Computed values

[HSE06 ΔSCF on r2SCAN+rVV10 geometries] pristine α-Al2O3(0001), surface Al atom (bonded to 3 O, and to F of the adsorbate; 0.2 Å above the adsorbate-free surface's top heavy atom) beside intact adsorbed CHF3, adsorption density 0.73 nm⁻² (remark: its lab check passed, but had no case like this): binding energy offset of the aluminum 2p3/2 photoemission peak from the substrate's own peak = 0.43 eV